MACE-MPA-0 (machine-learned potential) gives ScNbNi$_2$ intermetallic (Pm) (+3% uniaxial strain along [001]) an energy relative to the unstrained cell of 2.875 meV/atom and a uniaxial stress, positive in tension of 2.264 GPa.

PET-MAD-S 1.6 (machine-learned potential) predicts that ScTaB$_2$ (scandium tantalum boride) (Pmn2$_1$) (+1.5% uniaxial strain along [010], other dimensions held) has an energy relative to the unstrained cell of 2.856 meV/atom and a uniaxial stress, positive in tension of 5.003 GPa.

PET-OMat-S (machine-learned potential) gives Cd$_2$PI (R3m) (+1% uniaxial strain along [1-100]) an energy relative to the unstrained cell of 0.438 meV/atom and a uniaxial stress, positive in tension of 0.418 GPa.

MACE-MPA-0 (machine-learned potential) gives TaW$_2$ intermetallic (Fmmm) (+1.2% uniaxial strain along [001]) an energy relative to the unstrained cell of 2.174 meV/atom and a uniaxial stress, positive in tension of 3.451 GPa.

GGA-PBE predicts that ordered CdSe$_{0.5}$Te$_{0.5}$ (P3m1) (+1.5% biaxial strain in the (0001) plane) has an energy relative to the unstrained cell of 2.952 meV/atom and a mean in-plane stress, positive in tension of 1.021 GPa.

GGA-PBE gives CuInGeS$_4$ (I$\bar{4}$) (+2.4% biaxial strain in the (001) plane) an energy relative to the unstrained cell of 2.838 meV/atom and a mean in-plane stress, positive in tension of 0.890 GPa.

Tersoff (force field) predicts that Ge$_2$Si (P3m1) (-1.5% uniaxial strain along [11-20]) has an energy relative to the unstrained cell of 2.201 meV/atom and a uniaxial stress, positive in tension of -2.151 GPa.

EAM (force field) gives NiAgCu$_2$ intermetallic (R3m) (-2% uniaxial strain along [0001]) an energy relative to the unstrained cell of 2.488 meV/atom and a uniaxial stress, positive in tension of -2.952 GPa.